{"formula": "Ba₅Bi₅Ga₂", "sg": "C2/m, monoclinic", "case": "(110) surface plane, film 4.5 angstroms in thickness", "xc": "PBEsol", "surface energy [J/m2]": 0.56}
{"formula": "Bi₂MnO₈Pd₃", "sg": "P1̄, triclinic", "case": "Pb at the Bi position (Pb_Bi), 1 out of 4", "xc": "r2SCAN", "lattice constant a [Å]": 5.574, "lattice constant b [Å]": 5.903, "lattice constant c [Å]": 6.534, "mean distance from the doped site to its 7 nearest neighbours [Å]": 2.572, "change in volume per atom [%]": -0.113}
{"formula": "IrPt₇", "sg": "Fm3̄m, cubic", "case": "neutral Ir antisite on the Pt site (Ir_Pt) (next to 2 Ir and 10 Pt), periodic cell with 32 atoms", "xc": "PBEsol", "density of states within about 0.4 eV of the Fermi level [states/eV per atom]": 1.457}
{"formula": "HgIr₂La₂Rh", "sg": "C2/m, monoclinic", "xc": "PBEsol+DMFT", "remark": "doubtful: the result may have an error that comes from the set-up or the analysis", "mass enhancement of the quasiparticles": 1.036}